Compound, Case, Functional, Remark, Result
reaction MoCp2Cl2* + Al* → MoCp2Cl* + AlCl* on Mo(110) precovered with 14.3 Al per nm², in-plane cell area 1.75 nm², harmonic transition-state theory on optB88-vdW//rev-vdW-DF2, "the same calculation in rev-vdW-DF2 missed its lab check on clean surfaces' barriers; the barrier may be too high, as the path starts above the reactants' lowest state; a lower path, on which other bonds change too, may exist; may be too fast, as any rise to the separated fragments isn't counted", "log₁₀(k1/s⁻¹), forward step, per site with θ = 1 for each adsorbed reactant, T = 200 °C 3.0; log₁₀(k1/s⁻¹), forward step, per site with θ = 1 for each adsorbed reactant, T = 300 °C 4.3; log₁₀(k1/s⁻¹), forward step, per site with θ = 1 for each adsorbed reactant, T = 400 °C 5.2"
the reaction Rh(acac)(cod)* + O* → Rh(cyclo[CH2CH2CHCHCH2CHCHCH])(acac)* + OH* on Rh(100), "acac: acetylacetonate, cod: 1,5-cyclooctadiene", harmonic transition-state theory on r2SCAN+rVV10//rev-vdW-DF2, the same calculation in rev-vdW-DF2 missed its lab check on barriers, "log₁₀(k1/s⁻¹), forward step, per site with θ = 1 for each adsorbed reactant, T = 200 °C -1.7; log₁₀(k1/s⁻¹), forward step, per site with θ = 1 for each adsorbed reactant, T = 300 °C 0.8; log₁₀(k1/s⁻¹), forward step, per site with θ = 1 for each adsorbed reactant, T = 400 °C 2.6; log10 kb (s⁻¹ per site, unit coverages) at 300 °C -2.2"
reaction H2* → 2 H* on Al/Cu-terminated θ-CuAl2(101), -, harmonic transition-state theory on r2SCAN+rVV10//rev-vdW-DF2, "the same calculation in rev-vdW-DF2 missed its lab check on barriers; only an estimate, as no saddle converged", "log10 k_fwd (s⁻¹) at 200 °C 6.2; log10 k_fwd (s⁻¹) at 300 °C 6.8; log10 k_fwd (s⁻¹) at 400 °C 7.2; log10 kb (s⁻¹ per site, unit coverages) at 300 °C 3.3; log10 of the probability of reaction per surface impingement from the gas at 300 °C -4.7"
the reaction Ni(dmap)2* → Ni(dmap)* + dmap* on Al-terminated NiAl(100), dmap: 1-dimethylamino-2-propoxide, harmonic transition-state theory on RPBE//rev-vdW-DF2, a bond is so stretched that an adsorbate may be little more than its pieces, log10 k_fwd (s⁻¹) at 200 °C 11.8; log10 k_fwd (s⁻¹) at 300 °C 12.0; log10 k_fwd (s⁻¹) at 400 °C 12.1
the reaction CH3CHCH2* → CH2CHCH2* + H* on Al-terminated Ni2Al3(10-11), -, harmonic transition-state theory on RPBE//rev-vdW-DF2, -, "log10 k_fwd (s⁻¹) at 200 °C 2.1; log10 k_fwd (s⁻¹) at 300 °C 4.0; log10 k_fwd (s⁻¹) at 400 °C 5.3; log10 kb (s⁻¹ per site, unit coverages) at 300 °C 3.6; log10 of the probability of reaction per surface impingement from the gas at 300 °C -5.5"
decomposition of surface Ru(acac)(CO)₂ to Ru(acac)(CO)* and adsorbed CO on Ru(0001), acac: acetylacetonate, harmonic transition-state theory on optB88-vdW//rev-vdW-DF2, the same calculation in rev-vdW-DF2 missed its lab check on barriers; a ligand is bound by another atom than usual, log10 k_fwd (s⁻¹) at 200 °C 11.5; log10 k_fwd (s⁻¹) at 300 °C 12.1; log10 k_fwd (s⁻¹) at 400 °C 12.5
the reaction MoOCl4* → MoOCl3* + Cl* on Si-terminated Mo3Si(110) precovered with 3.0 N(CH3)2 per nm², 1.35 nm² cell, harmonic transition-state theory on RPBE//rev-vdW-DF2, "the layer rearranges into a higher form than its reference, and a lower one may exist; may be too fast, as any rise to the separated fragments isn't counted", "log10 k_fwd (s⁻¹) at 200 °C 8.4; log10 k_fwd (s⁻¹) at 300 °C 9.2; log10 k_fwd (s⁻¹) at 400 °C 9.7; log10 γ (reaction probability per gas-phase collision with the surface, no blocking by the layer, 300 °C) -2.8"
reaction H2O* + O* → 2 OH* on Al/Co-terminated CoAl(110) precovered with 6.6 AlCl per nm², in-plane cell area 0.91 nm², harmonic transition-state theory on r2SCAN+rVV10//rev-vdW-DF2, the same calculation in rev-vdW-DF2 missed its lab check on clean surfaces' barriers; an adsorbed state may be short-lived; the slab's lower magnetic state isn't used, "log₁₀(k1/s⁻¹), forward step, per site with θ = 1 for each adsorbed reactant, T = 200 °C 9.3; log₁₀(k1/s⁻¹), forward step, per site with θ = 1 for each adsorbed reactant, T = 300 °C 9.8; log₁₀(k1/s⁻¹), forward step, per site with θ = 1 for each adsorbed reactant, T = 400 °C 10.1"
H stripping from SiHN(C(CH₃)(NCH(CH₃)₂))(CH(CH₃)₂)* to SiN(C(CH₃)(NCH(CH₃)₂))(CH(CH₃)₂)* + H* on NiSi(010) with Ni/Si termination (axes b < a < c), -, harmonic transition-state theory on rev-vdW-DF2, this method missed its lab check on barriers, log10 k_fwd (s⁻¹) at 200 °C 7.7; log10 k_fwd (s⁻¹) at 300 °C 8.7; log10 k_fwd (s⁻¹) at 400 °C 9.4
elementary reaction ZrI₄(ads) + AlH₂(ads) → AlH₂I(ads) + ZrI₃(ads) on the Al-terminated (110) surface of ZrAl₃ (D0_23), -, harmonic transition-state theory on rev-vdW-DF2, this method missed its lab check on barriers, "log₁₀(k1/s⁻¹), forward step, per site with θ = 1 for each adsorbed reactant, T = 200 °C 3.7; log₁₀(k1/s⁻¹), forward step, per site with θ = 1 for each adsorbed reactant, T = 300 °C 5.3; log₁₀(k1/s⁻¹), forward step, per site with θ = 1 for each adsorbed reactant, T = 400 °C 6.4; log10 kb (s⁻¹ per site, unit coverages) at 300 °C 5.7"
surface reaction SiH₄* → SiH₃* + H* over Ir(211) in the presence of 1.6 adsorbed acac groups per nm², "1.82 nm² cell, acac: acetylacetonate", harmonic transition-state theory on r2SCAN+rVV10//rev-vdW-DF2, the same calculation in rev-vdW-DF2 missed its lab check on clean surfaces' barriers; the layer rearranges into a lower form than its reference; it may split as it lands; the layer has a lower arrangement that the search missed; counts from the reactant's rearranged layer; the search may have missed a lower arrangement of the layer; the saddle is mainly another motion than the bond's breaking; further bonds break past the saddle, log10 k_fwd (s⁻¹) at 200 °C 7.8; log10 k_fwd (s⁻¹) at 300 °C 8.4; log10 k_fwd (s⁻¹) at 400 °C 8.8
elementary step CoH(PF₃)₄* → CoH(PF₃)₃* + PF₃* over the Si termination of CoSi₂(111) covered by an additional 16.1 Si atoms per nm², in-plane cell area 1.49 nm², harmonic transition-state theory on optB88-vdW//rev-vdW-DF2, "the same calculation in rev-vdW-DF2 missed its lab check on clean surfaces' barriers; the barrier may be too high, as the path starts above the reactants' lowest state; the saddle is mainly another motion than the bond's breaking; may be too fast, as any rise to the separated fragments isn't counted", log10 k_fwd (s⁻¹) at 200 °C 2.3; log10 k_fwd (s⁻¹) at 300 °C 3.9; log10 k_fwd (s⁻¹) at 400 °C 5.0; log10 of the probability of reaction per surface impingement from the gas at 300 °C -7.9
reaction HCl* + O* → OH* + Cl* on Al/Cu-terminated η2-CuAl(001) (axes b < c < a), -, harmonic transition-state theory on rev-vdW-DF2, this method missed its lab check on barriers, "log₁₀(k1/s⁻¹), forward step, per site with θ = 1 for each adsorbed reactant, T = 200 °C 11.7; log₁₀(k1/s⁻¹), forward step, per site with θ = 1 for each adsorbed reactant, T = 300 °C 11.9; log₁₀(k1/s⁻¹), forward step, per site with θ = 1 for each adsorbed reactant, T = 400 °C 12.1; log10 kb (s⁻¹ per site, unit coverages) at 300 °C -0.7"
reaction NH* + O* → OH* + N* on Si/Ti-terminated C54-TiSi2(131) (axes a < b < c), -, harmonic transition-state theory on RPBE//rev-vdW-DF2, -, "log₁₀(k1/s⁻¹), forward step, per site with θ = 1 for each adsorbed reactant, T = 200 °C -6.6; log₁₀(k1/s⁻¹), forward step, per site with θ = 1 for each adsorbed reactant, T = 300 °C -3.1; log₁₀(k1/s⁻¹), forward step, per site with θ = 1 for each adsorbed reactant, T = 400 °C -0.7; log10 kb (s⁻¹ per site, unit coverages) at 300 °C 1.5"